- the reaction (CH3)2NNH2* → CH3N(CH2)NH2* + H* on Mo(110) precovered with 2.3 (Cp) per nm², 1.75 nm² cell: harmonic transition-state theory on optB88-vdW//rev-vdW-DF2 (remark: the same calculation in rev-vdW-DF2 missed its lab check on clean surfaces' barriers; any barrier to entering the layer is left out; may be too fast, as any rise to the separated fragments isn't counted) log10 of the reaction probability per collision from the gas (300 °C, if the layer doesn't block it) -0.1
- monoclinic O₂Zr, point defect Se_O, charge +2, on the O site with 3 Zr at 2.05 to 2.16 Å, atom: Zr with 6 O at 2.02 to 2.18 Å and 1 Se at 2.96 Å, 2.3 Å from the defect: r2SCAN meta-GGA Bader charge of Zr (ground state) 2.62 e, change in the Bader charge of Zr (from the perfect crystal) -0.04 e
- initially clean α-MoO₃(010) slab in which 3.1 oxygen atoms per nm² have each been exchanged for 2 F, 1.29 nm² cell: r2SCAN+rVV10 (remark: the slab may be too thin) number of broken back bonds in the cell 0
- vitreous HfAl₂O₅, reaction Hf-O + H2 → Hf-H + H-O of one molecule with one Hf-O bond, at one 2.07 Å bond picked for a low product, with the attacked Hf bonded to 7 O, and the leaving O to 2 Al and 1 Hf at angles of 103° and 104° to the bond, in the product: r2SCAN+rVV10 (remark: a learned potential made the glass; other bonds change too; the attacked bond doesn't fully break) distance from the attacked Hf to the leaving O 2.08 Å, distance from the attacked Hf to the molecule's attacking H 1.89 Å, distance from the molecule's attacking H to the transferred H 2.51 Å, distance from the leaving O to the transferred H 0.99 Å